{"formula": "diamond cubic Si", "sg": "Fd-3m", "case": "In on Si's site next to interstitial Co, charge 0, spin 1, about C3v symmetry, nucleus: In with 4 Si at 2.47 to 2.59 Å and 1 Co at 2.57 Å, part of the defect, 2.57 Å from the atom with the most spin", "xc": "hybrid DFT (HSE06)", "remark": "the isotropic part lacks core polarization", "A_iso(¹¹⁵In) [MHz]": -1.40, "¹¹⁵In dipolar hyperfine coupling T (A∥ = A_iso + 2T) [MHz]": -8.18}
{"formula": "amorphous GaZnO_x (Ga/Zn = 2/1)", "case": "O atom (neighbours Ga at 1.90 Å (which has 4 O), Ga at 1.94 Å (4 O), Zn at 2.00 Å (4 O); 1.95 Å from the defect) at an O vacancy (charge +2; the missing O was bonded to 2 Ga and 1 Zn; nearest metals Zn at 1.8 Å, Ga at 2.1 Å, Ga at 2.6 Å, Zn at 3.0 Å and Ga at 3.3 Å)", "xc": "LAK on r²SCAN geometries", "remark": "such values missed their lab check; a learned potential made the glass", "nuclear quadrupole coupling constant C_Q of ¹⁷O [MHz]": 4.85, "quadrupole asymmetry parameter η": 0.82}
{"formula": "GaP", "case": "Zn interstitial migration, path: the lowest for long-range travel, charge 0", "xc": "hybrid DFT (HSE06)", "remark": "a rival form or path lies close; not checked against measurements", "lowest principal component of the activation elastic dipole tensor, transition state minus the orientation average of the ground state (positive if the crystal expands) [eV]": -4.2, "intermediate principal value of the saddle-point elastic dipole tensor relative to the orientation-averaged ground state (positive = expansive) [eV]": -0.4, "ΔP_max, largest principal elastic dipole of the transition state after subtracting the orientation-averaged ground-state dipole (positive for dilatation of the crystal) [eV]": 2.2}
{"formula": "InMe3 adsorbed on fluorinated MgO(111), with 13.1 bridging F per nm²", "case": "adsorbed without dissociation, 1.09/nm²", "xc": "r²SCAN+rVV10", "remark": "not checked against measurements", "electronic adsorption energy ΔE_ads, exothermic negative [eV]": -0.47}
{"formula": "Re", "sg": "P63/mmc", "case": "Li on Re's site", "xc": "RPBE on r²SCAN geometries", "remark": "not checked against measurements", "Li defect formation energy (reference: elemental bulk Li) [eV]": 1.46}
{"formula": "Se_N substitutional at an N dangling-bond site with two Ga and one Al neighbour, near a Si₃N₄/polar-face Al₀.₂₅Ga₀.₇₅N interface", "case": "1.1 Å from the Si₃N₄/N-face Al₀.₂₅Ga₀.₇₅N(0001̄) interface (interface 2), on the Al₀.₂₅Ga₀.₇₅N side", "xc": "HISS", "remark": "one site in one model; not checked against measurements", "passivation reaction energy (negative if exothermic) exchanging atoms with trigonal Se and N2 molecules (Fermi level at mid-gap of Al0.25Ga0.75N) [eV]": -1.04}
{"formula": "SnSSe/SnS₂ heterobilayer (top/bottom) in AbC/AcB stacking, upper layer S-Sn-Se bottom to top", "case": "stacking written from the bottom layer up, anion sites capitalized, lattice mismatch fully accommodated by strain", "xc": "optB86b-vdW", "remark": "not checked against measurements", "potential step ΔV (upper minus lower vacuum) [mV]": 355.5, "interlayer shear mode of rigid layers [cm-1]": 19.2, "out-of-plane rigid-layer mode frequency [cm-1]": 30.4}
{"formula": "O_i in a-In-Ga-Zn-O (In:Ga:Zn = 1:3:6)", "case": "site hosting a peroxo group at defect charge 0, each O bound to two Zn (1.96, 1.98 Å for one and 2.01, 2.07 Å for the other), Fermi level at the bottom of the conduction band, with respect to 1/2 O₂", "xc": "HISS", "remark": "a learned potential made the glass; not checked against measurements, and a related check on crystals missed; a single hole may be bound too weakly; one site in one model", "formation energy in charge state -1 [eV]": -0.32}
{"formula": "surface reaction SiHI₂_ad → SiI₂_ad + H_ad on Si-terminated Mo₃Si(110) in the presence of 14.8 coadsorbed F per nm²", "case": "surface cell area 1.35 nm²", "xc": "RPBE//rev-vdW-DF2", "remark": "the layer has a lower arrangement that the search missed; the surface itself rearranges; the layer rearranges into a higher form than its reference, and a lower one may exist; may include a further rebuilding of the surface", "transition-state destabilization relative to the clean surface, both energies referenced to the gas (positive = less stable) [eV]": 2.36}
{"formula": "isolated Mo adatom on a 1T-SnS₂ monolayer", "xc": "HSE06+D3(BJ)//r²SCAN+rVV10", "remark": "the same calculation in r2SCAN+rVV10 missed its lab check on metal adatoms", "adatom binding energy relative to the free atom (negative = bound) [eV]": -4.324}
{"formula": "diamond (C)", "case": "Ir(C), charge 0, spin 1/2, about C3v symmetry, nucleus: C with 4 C at 1.52 to 1.55 Å, 4.01 Å from the atom with the most spin, mean of 3 alike", "xc": "hybrid DFT (HSE06)", "¹³C hyperfine A-tensor eigenvalue closest to zero [MHz]": 14.1, "intermediate-magnitude principal value of the ¹³C hyperfine tensor [MHz]": 14.3, "largest-magnitude principal value of the ¹³C hyperfine tensor [MHz]": 18.5, "core spin-polarisation contribution to the ¹³C Fermi contact term [MHz]": -1.10}
{"formula": "the reaction Co(CO)4* → Co(CO)3* + CO* on Si-terminated CoSi2(111) precovered with 3.6 CO per nm²", "case": "1.12 nm² cell", "xc": "harmonic transition-state theory on rev-vdW-DF2", "remark": "this method missed its lab check on clean surfaces' barriers; the barrier may be far too high, as the top wasn't joined to the reactant; no saddle, as the path falls straight to the products; may be too fast, as any rise to the separated fragments isn't counted", "log10(k_1/s⁻¹), forward step, T = 200 °C": 8.6, "log10(k_1/s⁻¹), forward step, T = 300 °C": 9.4, "log10(k_1/s⁻¹), forward step, T = 400 °C": 10.0}
{"formula": "amorphous In-Ga-Zn oxide (In:Ga:Zn = 4:1:1)", "case": "Zn atom (bonded to 4 O; 3.93 Å from the defect) at an O vacancy holding two H (charge 0; as two H on metals; the missing O was bonded to 3 In; nearest metals In at 2.1 Å, In at 2.2 Å, In at 2.2 Å, In at 3.0 Å and In at 3.4 Å)", "xc": "DFT (r2SCAN)", "remark": "not checked against measurements; a learned potential made the glass; with the core hole its sign may differ", "Zn 1s binding energy shift in the initial-state approximation, relative to the Zn mean in the pristine film [eV]": -0.15, "initial-state Zn 1s core-level binding energy shift relative to the same atom in the defect-free structure [eV]": 0.15}
{"formula": "bixbyite In2O3", "sg": "Ia-3", "case": "Ti on In's site next to a vacancy of In, on the In site with 6 O neighbours at a mean 2.18 Å and the In site with 6 O neighbours at a mean 2.19 Å, net spin 2 μB at charge +2 and 1 μB at charge +1", "xc": "HISS", "remark": "the same atoms are lower as another defect; such values missed their lab check", "relaxation energy in charge state +2, from the equilibrium geometry of charge state +1 [eV]": 1.19, "S_HR in charge state +2, from the geometry of charge state +1": 37, "1D effective phonon energy ħΩ, charge +2, +2/+1 CCD [meV]": 29, "relaxation energy in charge state +1, from the equilibrium geometry of charge state +2 [eV]": 1.27, "S_HR in charge state +1, from the geometry of charge state +2": 36, "1D effective phonon energy ħΩ, charge +1, +2/+1 CCD [meV]": 32}
{"formula": "α-quartz SiO2", "sg": "P3221", "case": "Hf on Si's site next to S on O's site, charge -1, spin 1/2, about C1 symmetry, nucleus: O with 2 Si at 1.61 to 1.62 Å, 3.39 Å from the atom with the most spin", "xc": "hybrid DFT (HSE06)", "remark": "this charge is never the stable one", "l = 1 component of the spin population in the atom's PAW sphere [electrons]": 0.004}
{"formula": "amorphous Ta2O5 with 4.7 OH per nm²", "case": "reaction O-Ta(NMe2)4* + H2O → O-Ta(NMe2)3(OH)* + HNMe2 (co-reactant's ligand exchange; following O-H* + Ta(NMe2)5 → O-Ta(NMe2)4* + HNMe2; the grafted Ta is bonded to one O and one OH of the surface), 1.27 nm² cell", "xc": "RPBE//r²SCAN+rVV10", "remark": "not checked against measurements; one patch of a glass that a learned potential made", "pre-reaction adsorption energy, negative when bound [eV]": 0.55, "reaction energy from separated reactants to separated products [eV]": -0.39, "E_rxn at the most stable site found (separated products vs. separated reactants) [eV]": -1.44, "reaction energy to the adsorbed product state, referenced to the separated reactants, before desorption [eV]": -0.09, "ΔE_des of the gaseous product [eV]": -0.30}
{"formula": "rutile SnO₂", "sg": "#136", "case": "La(Sn), q = -1, without phonon-carrier scattering, orientational average", "xc": "PBEsol (partly with r²SCAN force constants) + T-matrix and Boltzmann transport", "remark": "the same calculation in r2SCAN missed its lab check on dopants that give free carriers; the defect's scattering is probably a little low", "lattice contribution to the thermal conductivity at 300 K with 1 × 10¹⁷ defects per cm³ [W/(m·K)]": 38.3, "lattice thermal conductivity κ_L (300 K, 1e18 defects/cm³) [W/(m·K)]": 38.1, "phonon contribution to the thermal conductivity at 300 K with 1 × 10¹⁹ defects per cm³ [W/(m·K)]": 36.0, "lattice thermal conductivity (LTC) with 1 × 10^20 defects/cm^3 at T = 300 K [W/(m·K)]": 25.7, "κ_L at 300 K with 1 × 10²¹ defects/cm³ [W/(m·K)]": 10.3}
{"formula": "dissociation of adsorbed SiF₃CH₃ to adsorbed CH₃ and SiF₃ on Si-terminated HfSi(210) (lattice constants b < c < a)", "xc": "harmonic transition-state theory on optB88-vdW//rev-vdW-DF2", "remark": "the same calculation in rev-vdW-DF2 missed its lab check on barriers", "log10(k_1/s⁻¹), forward step, T = 200 °C": 1.0, "log10(k_1/s⁻¹), forward step, T = 300 °C": 2.8, "log10(k_1/s⁻¹), forward step, T = 400 °C": 4.1, "log10(k_rev/s⁻¹) at 300 °C, per site at unit coverages": 5.7, "log10 of the reaction probability per incident gas molecule at 300 °C": -7.8}
{"formula": "reaction Al(CH3CH(CH2)CH3)3(g) + 3 Cu(P(CH3)3)Cp(g) → Cu3Al(s) + 3 CpH(g) + 3 CH3C(CH2)CH3(g) + 3 P(CH3)3(g)", "xc": "ωB97M-V with measured sublimation enthalpies and rev-vdW-DF2's formation energy of the solid", "remark": "this method missed its lab check", "enthalpy of reaction at 298 K [eV]": 0.61}
{"formula": "Ge(100)(2×1)-Cl (one Cl atop each dimer atom) with 1.6 F per nm² substituted for Cl", "case": "reaction Cl(surface) + 1/2 F2(g) → F(surface) + 1/2 Cl2(g), 1.28 nm² surface cell", "xc": "RPBE//r²SCAN+rVV10", "remark": "r2SCAN+rVV10 missed its lab check on metals", "coverage-averaged reaction energy, 0 → this coverage [eV]": -1.55}
{"formula": "Rh", "sg": "Fm-3m", "case": "Bi on Rh's site", "xc": "DFT (r2SCAN)", "remark": "not checked against measurements", "Bi defect formation energy (reference: elemental bulk Bi) [eV]": 0.88}
{"formula": "HfZrO₄", "sg": "#7", "case": "Y(Zr)-N(O) associate, ferroelectric orthorhombic phase with alternating (001) planes of Hf and Zr, q = 0, at the O site neighboring 2 Hf at 2.04–2.13 Å and 1 Zr at 2.17 Å", "xc": "DFT (r2SCAN)", "remark": "such values missed their lab check, which had only other elements", "defect-induced change in the 3d binding energy of one zirconium atom 3.1 Å from the center of the defect (initial-state model, relative to the perfect crystal) [eV]": -0.20}
{"formula": "beta-Si3N4", "sg": "P63/m", "case": "C on Si's site next to Mg on Si's site, charge -1, spin 1/2, about C1 symmetry, nucleus: N with 2 Si at 1.70 Å, with the most spin", "xc": "DD-PBE0 on HSE06 geometries", "¹⁴N isotropic hyperfine coupling constant [MHz]": 27.9, "¹⁴N anisotropic hyperfine constant b (A∥ = a + 2b) [MHz]": 32.0, "¹⁴N quadrupole coupling constant e²qQ/h [MHz]": 4.23, "spin-up minus spin-down electron count in the atom's Voronoi cell [electrons]": 0.653}
{"formula": "bare Cu(110) slab", "case": "one impact of a neutral 25 eV Ar atom, normal incidence, impact line 1.25 Å from a top Cu atom and 1.01 Å from another Cu atom 1.1 Å below the top, slab at 0 K", "xc": "r²SCAN molecular dynamics", "remark": "one trajectory, not a mean", "max. Ar depth relative to the highest host atom (positive below, negative above) [angstrom]": -0.04, "distance of closest approach between the projectile and any Cu atom [angstrom]": 1.55, "max. recoil KE of any Cu slab atom [eV]": 8.22}
{"formula": "two-layer WSSe stack with atomic planes Se, W, S, S, W, Se from bottom to top, under interlayer sliding from AbA BcB into AbA CaC stacking", "case": "under a normal load of 4 GPa, stacking sequence read from the bottom, uppercase = anion", "xc": "rev-vdW-DF2", "remark": "not checked against measurements; sensitive to the choice of valence shells", "γ_DW (shear, Frenkel-Kontorova) [eV/nm]": 1.540, "tensile domain wall energy γ_DW from the Frenkel-Kontorova model [eV/nm]": 2.423, "width of a tensile stacking boundary according to the Frenkel-Kontorova model [nm]": 4.09}
{"formula": "rearranged form of bare C54-TiSi₂(001), after adsorbing 7.7 Br per nm²", "case": "1.57 nm² surface cell", "xc": "r²SCAN+rVV10", "remark": "a rebuilt layer, which a real surface needn't reach; from a provisional projection", "bond-averaged Br-Ti ICOHP for added Br atoms with Ti coordination number 1 [eV]": -3.87, "mean ICOBI per Br–Ti bond, added Br with 1 Ti neighbours": 0.83}
{"formula": "4H-SiC", "case": "V(C)-Sc(Si) associate, at the h site of C and the k site of Si, spin moment 0 μB in charge state -1 and 1 μB in charge state -2", "xc": "DD-r²SCAN", "remark": "the spin is unsure", "generalised configuration coordinate offset ΔQ between the -1 and -2 charge states [amu^½ Å]": 1.31, "maximum ionic displacement between the -1 and -2 charge states [angstrom]": 0.11}
{"formula": "first-formed intermediate in the aqueous reaction of HF₂⁻ with the TiO₂ model cluster Ti(OH)₃-OTi(OH)₃ that breaks the titanium–oxygen bond", "case": "6 further explicit waters, etchant at 1 mol/L, a path on which the metal first binds the new group; at this point: with the bond whole and a new group other than water on the metal", "xc": "ωB97M-V/SMD//B3LYP-D4", "Ti(central)–O(leaving) Wiberg index": 0.76, "IAO atomic charge at the Ti centre [e]": 1.42, "leaving O atom charge (IAO) [e]": -0.77, "WBI(Ti–F, new bond)": 0.65}
{"formula": "Pd2Si", "sg": "P-62m", "case": "Cr migration by the vacancy mechanism, on Pd's site, paired with a vacancy of Pd", "xc": "PBEsol on r²SCAN geometries", "remark": "not checked against measurements; activation energies built on it missed their lab check", "migration energy in the (001) plane [eV]": 1.31, "upper bound on the migration barrier for three-dimensional diffusion [eV]": 1.55, "highest transition-state energy among the impurity hops, referenced to the ground-state impurity–vacancy complex [eV]": 1.23}
{"formula": "reaction Ni(CH3CH(CH3)NCHCHNC(CH3)CH3)(iPr-dad)* → Ni(iPr-dad)* + CH3CH(CH3)NCHCHNC(CH3)CH3* on Ni(111)", "case": "iPr-dad: 1,4-diisopropyl-1,4-diazabutadiene", "xc": "rev-vdW-DF2", "remark": "the saddle has no imaginary mode on a rigid slab; close to its periodic image, so may depend on the cell's size", "Ni–N distance in the transition state, breaking bond [angstrom]": 2.72, "Q_ads^TS (Bader, net) [e]": -0.86, "change in forward activation energy on including zero-point energy [eV]": -0.01}
{"formula": "zinc-blende GaAs", "sg": "F-43m", "case": "Rh on Ga's site, net spin 0 μB at charge +2 and 1 μB at charge +1", "xc": "hybrid DFT (HSE06)", "remark": "one charge would lose its carrier to a band; such energies were too low in their lab check", "vertical PL energy, conduction band electron captured by the defect at q = +2 [eV]": 1.20, "Franck-Condon photoionization energy for hole release from charge +2 [eV]": 0.15}
{"formula": "CH3N(CH3)CHCH2 adsorbed on Al-terminated NiAl(100)", "xc": "rev-vdW-DF2", "shortest C–Al bond length between adsorbate and surface [angstrom]": 2.03, "shortest N–Al bond length between adsorbate and surface [angstrom]": 2.09, "C–C bond distance in the adsorbate [angstrom]": 1.54, "longest intra-adsorbate C-N bond length [angstrom]": 1.55}